First-principles data

| Compound | Space group | System | Functional | Result |
|---|---|---|---|---|
| SnGeSi2O8 | Pm | -2.25% biaxial strain in the (100) plane, other dimensions held | SevenNet-l3i5 (machine-learned potential) | ΔE vs. the undeformed cell 18.61 meV per atom; average in-plane stress (tensile positive) -14.67 GPa |
| ordered Sn₀.₂₅Ge₀.₇₅Te | Cm, monoclinic | -0.5% biaxial strain in the (001) plane | PBEsol | ΔE vs. the undeformed cell 0.331 meV per atom; average in-plane stress (tensile positive) -0.344 GPa |
| cubic SrTiO3 | Pm-3m | +1% uniaxial strain along [110] | PBE | ΔE vs. the undeformed cell 0.909 meV per atom; axial stress under uniaxial loading (tensile positive) 2.651 GPa |
| ordered In₀.₅Ga₀.₅P₀.₅As₀.₅ | P3m1, trigonal | +1.5% uniaxial strain along [0001] | PBEsol | ΔE vs. the undeformed cell 2.079 meV per atom; axial stress under uniaxial loading (tensile positive) 1.923 GPa |
| arsenic triselenide | - | free-standing 2D crystal, +0.8% biaxial strain in its plane | PBE+D3 | ΔE vs. the undeformed cell 0.301 meV per atom; mean in-plane 2D stress (positive = tensile) 0.229 N/m |
| wurtzite boron nitride | - | +2.4% biaxial strain in the (0001) plane | revPBE+D3 | ΔE vs. the undeformed cell 22.34 meV per atom; average in-plane stress (tensile positive) 24.03 GPa |
| hcp Cu | P63/mmc | +2.25% biaxial strain in the (10-10) plane | GFN1-xTB (tight binding) | ΔE vs. the undeformed cell 4.161 meV per atom; average in-plane stress (tensile positive) 1.855 GPa |
| In2Ga2SSe3 | - | sheet, +0.75% biaxial strain in its plane | PET-OMat-S (machine-learned potential) | ΔE vs. the undeformed cell 0.829 meV per atom; mean in-plane 2D stress (positive = tensile) 0.529 N/m |
| VAl₃O₆ | R3, rhombohedral | -1% biaxial strain in the (0001) plane | PET-OMat-S+D3(BJ) (machine-learned potential) | ΔE vs. the undeformed cell 2.840 meV per atom; average in-plane stress (tensile positive) -5.119 GPa |
| PdSn4 | Ccce | -2.25% biaxial strain in the (100) plane | PET-OMat-S (machine-learned potential) | ΔE vs. the undeformed cell 7.505 meV per atom; average in-plane stress (tensile positive) -2.147 GPa |
| WMo₂N₃ | C2/m, monoclinic | +1% biaxial strain in the (001) plane | PET-MAD-S 1.6 (machine-learned potential) | ΔE vs. the undeformed cell 3.181 meV per atom; average in-plane stress (tensile positive) 4.942 GPa |
| ordered Sc₀.₇₅Al₀.₂₅N | Cmmm, orthorhombic | -1.6% biaxial strain in the (001) plane | RPBE | ΔE vs. the undeformed cell 7.791 meV per atom; average in-plane stress (tensile positive) -7.439 GPa |
| A15 Ti₃Au | - | -2% biaxial strain in the (001) plane | EAM (force field) | ΔE vs. the undeformed cell 10.59 meV per atom; average in-plane stress (tensile positive) -4.804 GPa |
| InGa₂N₃ | P3m1, trigonal | +2% biaxial strain in the (0001) plane | GFN1-xTB (tight binding) | ΔE vs. the undeformed cell 6.014 meV per atom; average in-plane stress (tensile positive) 3.276 GPa |
| KZnP | P6₃/mmc, hexagonal | +2% biaxial strain in the (0001) plane, other dimensions held | PET-OMat-S+D3(BJ) (machine-learned potential) | ΔE vs. the undeformed cell 9.027 meV per atom; average in-plane stress (tensile positive) 2.873 GPa |
| GeSi2N4 | Pm | -2% uniaxial strain along [001] | PET-OMAD-S+D3(BJ) (machine-learned potential) | ΔE vs. the undeformed cell 3.459 meV per atom; axial stress under uniaxial loading (tensile positive) -4.883 GPa |